splitting of SiF3CH3* into CH3* and SiF3* on the CoSi2(111) surface with silicon as the outermost layer by RPBE//rev-vdW-DF2 (remark: the reactant is unbound in this method, so this means little) => activation barrier from the adsorbed reactant 2.45 eV
MoSi2 (I4/mmm), Ge on Si's site at the stacking fault on (110), with a shift of 1/4[1-11] by PBEsol on r2SCAN geometries (remark: not checked against measurements) => segregation energy (on the site nearest the fault plane, negative if bound) 0.051 eV, segregation energy (on the lowest site near the fault, negative if bound) -0.003 eV
monoclinic HfO2 (P21/c), interstitial F, net spin 1 μB at charge 0 and 0 μB at charge -1, in a metastable form at charge -1 by HISS (remark: such values missed their lab check) => vertical emission energy if radiative (electron capture at charge 0) 2.35 eV, vertical photoionization energy (electron release from charge -1) 6.05 eV
Cu substituting for Ni at the Σ3 (112)[1-10] symmetric tilt grain boundary in CsCl-type NiAl, 1.24 solute atoms per nm² by RPBE (remark: not checked against measurements) => segregation energy from the same sort of site in bulk NiAl (negative if bound) (most stable site) -0.13 eV
single gas-phase pair of neutral S and Tl atoms, lowest electronic state found, positive if the Tl end is positive by scalar-relativistic r2SCAN => dipole moment (1.3 Å apart) 0.44 D, dipole moment (1.4 Å apart) 0.58 D, dipole moment (1.5 Å apart) 0.82 D, dipole moment (1.6 Å apart) 1.15 D, dipole moment (1.8 Å apart) 1.94 D, dipole moment (2 Å apart) 2.77 D
an adlayer of atomic Br on Rh(111), 1.01 nm² cell by optB88-vdW//rev-vdW-DF2 => mean formation energy per adsorbate (1.0 per nm², against Br2(g)) -2.12 eV, mean formation energy per adsorbate (3.0 per nm², against Br2(g)) -2.11 eV, mean formation energy per adsorbate (4.0 per nm², against Br2(g)) -2.10 eV, mean formation energy per adsorbate (5.0 per nm², against Br2(g)) -2.04 eV, mean formation energy per adsorbate (6.0 per nm², against Br2(g)) -1.96 eV, mean formation energy per adsorbate (7.0 per nm², against Br2(g)) -1.90 eV
CrB-type HfNi, r2SCAN structure, axes a < c < b by PBEsol + Boltzmann transport with a constant relaxation time (remark: the same calculation in r2SCAN missed its lab check on Hall coefficients for a constant mean free path; a component's sign depends on the scattering that is assumed) => ordinary weak-field Hall coefficient at 295 K (negative if electron-like) (field along a) -4.16 ×10⁻¹⁰ m³/C, ordinary weak-field Hall coefficient at 295 K (negative if electron-like) (field along b) -0.451 ×10⁻¹⁰ m³/C, ordinary weak-field Hall coefficient at 295 K (negative if electron-like) (field along c) -2.37 ×10⁻¹⁰ m³/C, ordinary weak-field Hall coefficient at 295 K (negative if electron-like) (averaged over directions) -2.33 ×10⁻¹⁰ m³/C
ionizing collision of an electron with a free HCOCl molecule producing CHCl + O⁺ + 2e by PBE0-D3(BJ)//ωB97X-D3(BJ) (remark: not checked against measurements; a ground state's spin is unsure) => thermochemical threshold energy at 0 K 21.67 eV
CH3C(CH2)O(a) → CH3C(CH)O(a) + H(a) on the Ru(0001) facet by RPBE//rev-vdW-DF2 => activation barrier from the adsorbed reactant 0.22 eV
the intermediate in the aqueous cleavage of the Si-O bond of Si(OH)2-O in the ring Si(OH)2O(SiH2O)3 (a cluster model of SiO2) by HF with H3O⁺, 3 further explicit waters, etchant at 1 mol/L, its parts already together, associative path; at this point: adduct by B3LYP-D4/C-PCM => Si-O distance (bond to the leaving group) 1.669 Å, Si-F distance (new bond) 1.712 Å, angle between the new bond and the bond to the leaving group 92 degrees
indium gallium oxide (amorphous, 1 In per 5 Ga), Ga atom (neighbours O at 1.84, 1.86, 1.86 and 1.89 Å; nearest metal Ga at 3.00 Å), defect-free, quenched sample 2 by r2SCAN meta-GGA (remark: not checked against measurements; a learned potential made the glass) => initial-state Ga 1s binding-energy shift (relative to its element's mean in the defect-free film) 0.14 eV
wurtzite AlN with Y on 8.33% of the cation sites, (0001) film at +2% biaxial strain, one quasi-random Al44Y4N48 cell by r2SCAN+rVV10 (remark: not checked against measurements) => lattice constant a 3.230 Å, lattice constant c 4.947 Å
aqueous-phase reaction between HF and Si(NH2)2(NHSiH3)2 forming SiH3(NH2) and SiF(NH2)2(NHSiH3), undissociated molecules at 1 mol/L in pure water, no explicit solvent by r2SCAN-D4/SMD//B3LYP-D4 (remark: checked against only a few measurements; the continuum hydrates HF too weakly) => Gibbs energy of reaction at 25 °C -86.6 kJ/mol
solid Pd(C9H5F5NO)2 (C9H5F5NO has SMILES [O-]C(=Cc1ccccn1)C(F)(F)C(F)(F)F), molecular crystal, space group P21/c, 2 formula units per primitive cell by rev-vdW-DF2 => density 2.081 g/cm³, lattice constant along the unique axis 5.900 Å
gaseous InCl2Br, name: bromodichloroindium by PBE0-D3(BJ)//ωB97X-D3(BJ) (remark: not checked against measurements) => vertical ionization energy 10.94 eV, adiabatic ionization energy 10.45 eV, vertical electron affinity 1.24 eV, adiabatic electron affinity 2.45 eV, anion vertical detachment energy 3.41 eV
indium zinc oxide (amorphous, 5 In per 1 Zn), In atom (bonded to 6 O; 3.74 Å from the defect) at interstitial H (charge -1; as a hydroxyl; nearest metals Zn at 2.4 Å, Zn at 2.5 Å, In at 2.7 Å, In at 2.7 Å and In at 3.5 Å) by HSE06 on r2SCAN geometries (remark: such values missed their lab check, which had only other elements; a learned potential made the glass; it may ionize in a larger cell; metals trap two of the electrons, and in HSE06 such forms are almost never as stable as charge +1; includes a lasting rearrangement of the glass) => quadrupole coupling C_Q of ¹¹⁵In 181 MHz
clean TiN(100) surface, reaction hexyne → C6H9* + H* (by C-H scission, with the H going to the surface's N; hexyne = 3-hexyne), 1.16 nm² cell, gas at 10 Pa by transition-state theory on optB88-vdW//r2SCAN+rVV10 (remark: r2SCAN+rVV10 missed its lab check on sticking probabilities; the product can fall back, so it assumes a further step that takes 1 s; with estimated vibrations) => log10 of the net rate per site in s⁻¹, ignoring competing reactions (150 °C) -9.7, log10 of the net rate per site in s⁻¹, ignoring competing reactions (250 °C) -10.4, log10 of the net rate per site in s⁻¹, ignoring competing reactions (350 °C) -10.9, log10 of the net rate per site in s⁻¹, ignoring competing reactions (450 °C) -11.1
Ge(100)-(2×1), with one H on each dimer atom, band of the skeletal bend at N bonded to two C and Ge (mixed with the Ge-N stretch of N bonded to two C and Ge; skeletal bend at Ge bonded to three Ge and N; one mode per cell) at the reacting site after the step Ge-H* + SiMe3(NMe2) → Ge-NMe2* + SiHMe3, 1.3 nm² cell by r2SCAN+rVV10 (remark: the product may have lower forms) => share of the named motion in the band 39 %
solid Zn2(C5Me5)2, molecular crystal, space group P-1, 2 formula units per primitive cell by rev-vdW-DF2 => density 1.439 g/cm³
pristine Cu(111), Cl atom (bonded to 3 Cu of the surface) of the adsorbed product of the step MoO2Cl2 → MoO2Cl* + Cl*, coverage 1.14 per nm² by PBEsol ΔSCF on r2SCAN+rVV10 geometries (remark: its lab check passed, but had no case like this; the product may have lower forms) => core-level Cl 2p3/2 binding energy (from the Fermi level, calibrated to one measured line) 198.38 eV
gas-phase reaction GeH3(NiPr2) → GeH2 + HNiPr2 by CCSD(T)//PBE0-D3(BJ) (remark: not checked against measurements) => activation enthalpy at 298 K (one step) 208.9 kJ/mol
gaseous WF3(OH), name: trifluoro(hydroxo)tungsten by ωB97M-V without VV10//ωB97X-D3(BJ) => dipole moment 3.26 D
amorphous InGaZnO4 with 6.9 OH per nm², C atom (bonded to 2 H, C and In; one of 3 alike) of intact adsorbed InEt3, coverage 0.86 per nm² by HSE06 ΔSCF on r2SCAN+rVV10 geometries (remark: its lab check passed, but had no case like this; one small patch, and a learned potential made the glass; the surface is metastable, as it has a lower form) => core-level C 1s binding energy (from the vacuum level of the adsorbate-free surface, calibrated to one measured line) 288.19 eV
carbon substituted for silicon at the coincidence interface joining the silicon-terminated (111) faces of CoSi2 and 3C-SiC, one solute atom per 1.10 nm², matched at 9:13 surface cells, rotated by 13.9°, SiC strained by 1.5% and 1.5% by r2SCAN meta-GGA (remark: not checked against measurements; an idealized interface, with no sites tried inside the SiC) => segregation energy from a substitutional site in bulk CoSi2 (negative if bound) (most stable site) -1.72 eV
8-formula-unit anatase TiO2 cell containing 1 Al_Ti and 1 F_O, lowest arrangement found, stress-free, space group Cm, the ideal anatase cell's axes a ≤ b by DFT (PBEsol) (remark: not checked against measurements) => lattice constant a 3.756 Å, lattice constant b 3.762 Å, lattice constant c 9.522 Å, volume per formula unit 33.63 Å³, largest deviation of a cell angle from 90° 0.1 degrees
(0001)-oriented wurtzite Al0.67Sc0.33N between shorted (111)-oriented platinum electrodes, 8 cation planes thick, ordered alloy with zigzag chains of the rarer cation, fcc Pt strained to fit the film, abrupt single-domain model, with 1/3 N removed for each outermost cation at its top interface, polarized away from the top interface by RPBE on r2SCAN+rVV10 geometries (remark: not checked against measurements) => out-of-plane electric field in the film (negative if it opposes the polarization) 3.1 MV/cm
bixbyite In2O3 (Ia-3), H interstitial defect adjacent to a Zn substitutional on In, charge 0, C1 symmetry by HSE06 at r2SCAN's lattice => bond length H-O (at the defect) 1.000 Å, distance H···O (to the nearest acceptor that the defect's H faces) 1.635 Å
SiH2I(ads) on NiSi2(111) with Si termination by rev-vdW-DF2 (remark: this method missed its lab check) => formation energy (against SiH4(g), HI(g) and H2(g)) -1.57 eV
clean Si(001)-2×1, reaction PH3(g) → PH2* + H* (dissociative adsorption; PH2 goes to the Si atom and H to the Sn atom) at the two atoms of one dimer (bare Si and bare Sn), 2.36 nm² cell by r2SCAN+rVV10 => zero-point correction to the activation barrier (from the adsorbed state) -0.12 eV, zero-point correction to the transition-state energy (relative to the separated reactants) -0.02 eV, zero-point correction to the adsorption energy before reaction 0.10 eV, zero-point correction to the reaction energy (from the separated reactants to the product) 0.02 eV
HfPdGe (P21/m), r2SCAN structure, axes b < a < c by HSE06 + Boltzmann transport with a constant mean free path (remark: the same calculation in r2SCAN missed its lab check; so anisotropic that a polycrystal's value can lie far from the mean) => ordinary weak-field Hall coefficient at 295 K (negative if electron-like) (averaged over directions) 11.1 ×10⁻¹⁰ m³/C
SiH3(NEt2) adsorbed on bare NiSi(010), in the setting Pnma, whose b is the shortest axis, coverage 0.89 per nm², intact by r2SCAN+rVV10 (remark: the thin slab distorts; the surface is metastable, as it has a lower form) => net Bader charge on the adsorbate -0.23 e, work function change on adsorption -1.19 eV
OH-terminated α-cristobalite SiO2(101) with 4.9 single Si-OH groups per nm², band of the O-H stretch of hydrogen-bonded OH bonded to Si (one mode per cell) at the reacting site after the step O-H* + Ru(EtCp)(dmpd) → O-Ru(EtCp)* + Hdmpd (dmpd = 2,4-dimethylpentadienyl), 1.6 nm² cell by rev-vdW-DF2 (remark: such values missed their lab check in r2SCAN+rVV10; the product may have lower forms) => harmonic wavenumber 3341 cm-1